First-principles data

Compound & Symmetry & Method & Remark & Result \\
\hline
MgSnS2 & P3m1 & PBEsol & - & m$_h$* (harmonic average over directions) 0.743 m_e; Hill shear modulus 16.61 GPa; E$_{VRH}$ 44.96 GPa; elastic stiffness constant C$_{11}$ 79.71 GPa; elastic stiffness constant C$_{12}$ 36.83 GPa \\
rhombohedral IrSr$_2$Ge & R3m & LAK & doubtful: it includes the strain energy of another functional's geometry & E$_{form}$ -0.55 eV per atom \\
rhombohedral CdAs$_2$PbO$_6$ & R3 & HSE06 & - & minimum optical phonon frequency ω$_{min}$ at the Γ point (imaginary modes negative) 29.45 cm^-1 \\
hexagonal Ga$_3$Rh$_2$IrSc$_3$ & P-62m & PET-OMAD-S (machine-learned potential) & - & bulk elastic modulus 125 GPa \\
W2MoNi & P4/mmm & HSE06 & - & Debye temperature Θ$_D$ from the average sound velocity 272.6 K \\
orthorhombic ordered Ba$_{0.5}$Ca$_{0.5}$HfO$_3$ & Imm2 & LDA & - & electron effective mass 0.82 m_e \\
Li6TePo2 & Immm & optB86b-vdW & doubtful & electron effective mass 0.36 m_e \\
tetragonal HgPdZr$_4$ & P4/mmm & r2SCAN & - & E$_{form}$ -0.36 eV per atom \\